PBEsol ΔSCF on r2SCAN+rVV10 geometries run on SiO₂ (amorphous, dried, strained and exposed Si, free OH: 1.4/nm²), N atom (bonded to H and 2 C) of intact adsorbed imidazole, surface concentration Γ = 0.69 nm⁻² (remark: its lab check passed, but had no case like this; one small patch, and a learned potential made the glass; the surface is metastable, as it has a lower form) finished: EB(N 1s) (adsorbate-free surface E_vac = 0, calibrated to one experimental line) = 408.50 eV
r2SCAN ΔSCF on HSE06 geometries run on a-Al₂O₃/a-InGaZnO₄ stack, added N atom (bonded to 1 H at 1.01 Å, 1 Al at 1.82 Å, 1 Ga at 1.98 Å and 1 In at 2.21 Å; 0.7 Å into the amorphous InGaZnO4 from the interface) at an O vacancy with added NH (charge 0; 1.2 Å into the amorphous InGaZnO4 from the interface) in a stack (remark: atoms' shifts narrowly missed their lab check; one small model of the interface) finished: energy of the N 1s core level below the valence band maximum (VBM) of amorphous InGaZnO₄, calibrated to a single measured line = 395.33 eV
PBEsol ΔSCF on r2SCAN+rVV10 geometries run on Si₃N₄(0001) (β phase, NH₂: 6.0 nm⁻², NH: 6.0 nm⁻²), surface N atom (bonded to 2 Si, and to Al of the adsorbate; 1.4 Å below the adsorbate-free surface's top heavy atom) beside the adsorbed product of the step N-H* + AlMe2(OiPr) → N-AlMe(OiPr)* + CH4, surface concentration Γ = 0.67 nm⁻² (remark: its lab check passed, but had no case like this; the product may have lower forms) finished: EB(N 1s) (adsorbate-free surface E_vac = 0, calibrated to one experimental line) = 400.09 eV, N 1s core-level shift with respect to the substrate line = -0.46 eV
HSE06 ΔSCF on r2SCAN+rVV10 geometries run on Cl–Si(100)(2×1) with one Si–Cl bond per dimer atom, N atom (in C4H12N2Sn; bonded to 2 C and Sn; N-C 1.44 to 1.45 Å, N-Sn 2.02 Å) of reacted Sn(NMe2)4 (split into C4H12Cl2N2Sn (with Cl2 from the slab, with no bond to the surface) and 2 × C2H6N (on Si)), surface concentration Γ = 0.85 nm⁻² (remark: its lab check passed, but had no case like this; other products may be lower) finished: EB(N 1s) (adsorbate-free surface E_vac = 0, calibrated to one experimental line) = 403.58 eV
PBEsol ΔSCF on r2SCAN+rVV10 geometries run on OH-terminated amorphous Al₂O₃ (7.2 OH nm⁻²), N atom (bonded to 2 H and C, and to Al of the surface) of intact adsorbed tBuNH2, surface concentration Γ = 0.90 nm⁻² (remark: one small patch, and a learned potential made the glass; the surface is metastable, as it has a lower form) finished: EB(N 1s) (adsorbate-free surface E_vac = 0, calibrated to one experimental line) = 405.64 eV
HSE06 ΔSCF on r2SCAN+rVV10 geometries run on bare AlN(10-10), surface N atom (bonded to 3 Al, and to Al of the adsorbate; level with the adsorbate-free surface's top heavy atom) beside intact adsorbed AlMe3, coverage 1.08 per nm² (remark: its lab check passed, but had no case like this; at best metastable, as a reacted form is lower) finished: EB(N 1s) (adsorbate-free surface E_vac = 0, calibrated to one experimental line) = 401.01 eV, N 1s core-level shift with respect to the substrate line = -0.11 eV
r2SCAN ΔSCF on r2SCAN+rVV10 geometries run on bare TiN (100) substrate, N atom (bonded to 2 H and C, and to Ti of the surface) of intact adsorbed BuNH2, surface concentration Γ = 0.86 nm⁻² (remark: its lab check passed, but had no case like this; the hole is probably overscreened in this small cell) finished: N 1s XPS peak position on a Fermi-referenced binding-energy scale calibrated with one measured line = 400.81 eV, N 1s core-level shift with respect to the substrate line = 3.60 eV, core-hole screening contribution to the N 1s BE shift relative to the substrate signal = 1.84 eV
r2SCAN ΔSCF on r2SCAN+rVV10 geometries run on Mo(110) surface with a 1/2 ML (2×1) oxygen overlayer in threefold sites, N atom (in C6H18HfN3; bonded to 2 C and Hf, and to Mo of the surface) of reacted Hf(NMe2)4 (split into C6H18HfN3 (on Mo and O) and C2H6N (on Mo)), surface concentration Γ = 0.89 nm⁻² (remark: its lab check passed, but had no case like this; other products may be lower) finished: N 1s XPS peak position on a Fermi-referenced binding-energy scale calibrated with one measured line = 398.22 eV
r2SCAN ΔSCF on r2SCAN+rVV10 geometries run on hydroxylated monoclinic HfO2(-111), with 2.3 terminal OH and 2.3 bridging OH per nm², N atom (in C10H31N5Ta; bonded to H, 2 C and Ta; donating an H bond to O) of reacted Ta(NMe2)5 (turned into C10H31N5Ta (with H from the slab, on Hf and O)), coverage 0.76 per nm² (remark: its lab check passed, but had no case like this; other products may be lower) finished: EB(N 1s) (adsorbate-free surface E_vac = 0, calibrated to one experimental line) = 404.62 eV
PBEsol ΔSCF on r2SCAN+rVV10 geometries run on bare Ru(0001), N atom (bonded to N and C, and to 2 Ru of the surface) of intact adsorbed benzotriazole, coverage 0.99 per nm² (remark: its lab check passed, but had no case like this) finished: N 1s XPS peak position on a Fermi-referenced binding-energy scale calibrated with one measured line = 399.07 eV
HSE06 ΔSCF on r2SCAN+rVV10 geometries run on bare a-InGaZnO₄ surface, N atom (bonded to 2 C and Sn, and to Ga of the surface) of intact adsorbed Sn(NMe2)4, surface concentration Γ = 0.86 nm⁻² (remark: its lab check passed, but had no case like this; one small patch, and a learned potential made the glass) finished: EB(N 1s) (adsorbate-free surface E_vac = 0, calibrated to one experimental line) = 404.39 eV
r2SCAN ΔSCF on r2SCAN+rVV10 geometries run on bare RuAl (110) substrate, N atom (bonded to H and 2 Si) of intact adsorbed SiMe3(NHSiMe3), surface concentration Γ = 1.00 nm⁻² (remark: its lab check passed, but had no case like this; at best metastable, as a reacted form is lower) finished: N 1s XPS peak position on a Fermi-referenced binding-energy scale calibrated with one measured line = 397.78 eV
HSE06 ΔSCF run on nitrided SiO2 on the polar faces of 4H-SiC, N atom (bonded to 3 Si at 1.77 to 1.82 Å; 1.0 Å into the 4H-SiC from the interface at the C face (000-1) of 4H-SiC) in a stack (remark: atoms' shifts narrowly missed their lab check; one small model of the interface) finished: N 1s core-electron binding energy (CEBE) from the 4H-SiC VBM, with one-line calibration to experiment = 396.30 eV
LAK ΔSCF on r2SCAN geometries run on TiN(001)/a-Al₂O₃/TiN(001) stack with 5.2 extra O atoms per nm², N atom (bonded to 6 Ti at 2.10 to 2.15 Å; 3.0 Å from the defect's centre; 2.2 Å into the electrode from the electrode's outer plane) at an N vacancy (4.3 Å into the electrode from the electrode's outer plane) in a stack (remark: atoms' shifts narrowly missed their lab check; one small model of the interface; the stack has a lower, rebuilt form) finished: Fermi-level-referenced N 1s binding energy (calibrated with one measured line) = 397.07 eV, N 1s CLS vs. the average BE in the defect-free electrode interior = -0.17 eV
HSE06 ΔSCF on r2SCAN+rVV10 geometries run on gaseous butylamine (BuNH2), N atom (bonded to 2 H and C), isolated molecule finished: N 1s core-electron binding energy (CEBE) relative to vacuum after calibration to a single measured line = 404.79 eV, N 1s CLS relative to N coordinated to 3 H in an isolated NH₃ molecule = -0.73 eV
r2SCAN ΔSCF on r2SCAN+rVV10 geometries run on clean C54-TiSi₂(001), N atom (bonded to 2 H and C, and to Ti of the surface) of intact adsorbed aniline, surface concentration Γ = 0.64 nm⁻² (remark: its lab check passed, but had no case like this; the thin slab distorts; the surface is metastable, as it has a lower form; a bond of the surface opens) finished: N 1s XPS peak position on a Fermi-referenced binding-energy scale calibrated with one measured line = 400.97 eV